Computed values

With r²SCAN+rVV10, we obtain for triclinic MoRe2Se4 (space group P-1) a magnetization M of 0.00 μB per atom.
With isotropic Eliashberg theory in PBEsol, we obtain for orthorhombic BaPtCd2 (space group Cmcm) a superconducting transition temperature from isotropic Eliashberg theory of 0.2 K.
Calculations on rock-salt MgSe (space group Fm-3m) with DFT-r2SCAN yield a cell volume per atom of 20.5 Å³ per atom.
Measurements on BiOBr (P4/nmm) find a formation enthalpy of -297 kJ/mol. Calculations on tetragonal bismuth(III) oxybromide with r²SCAN+D4 yield an enthalpy of formation of -1.28 eV per atom.
With r²SCAN+rVV10, we obtain for Bi2I5Cl (space group P1) an enthalpy of formation of -0.62 eV per atom.
Calculations on tetragonal Ac2O2Te (space group I4/mmm) (temperature: 300, carriers: holes, doping: 19) with derived from HSE06 and from r²SCAN's bands with HSE06's correction to the gap (with spin-orbit coupling) yield a calculated fundamental gap including spin–orbit effects of 2.64 eV.
With DFT-r2SCAN, we obtain for K2BeB2O5 (space group C2) a calculated density of 2.35 g/cc, an E_compound − E_competing phases of 46 meV per atom and a cohesive energy per atom of 5.73 eV per atom.
With a switching path, we obtain for monoclinic NaOH·H2O (space group Pc) an ideal switching field of 14.7 MV/cm.
Calculations on fluorite-type niobium dihydride (space group Fm-3m) with PBEsol, Reuss's bound at 300 K yield a PBEsol Reuss bulk modulus KR at 300 K of 175 GPa.
Calculations on rhombohedral LuBiI3Br3 (space group R3) with DFT-HSE06 yield a calculated electronic band gap of 3.96 eV.
With DFT-HSE06, we obtain for tetragonal Li2CuBN2 (space group P42/mnm) a low-frequency dielectric constant of 9.1.
With r²SCAN+rVV10, we obtain for monoclinic Cs4ZnGe3Cl12 (space group Cm) a magnetization M of 0.00 μB per atom.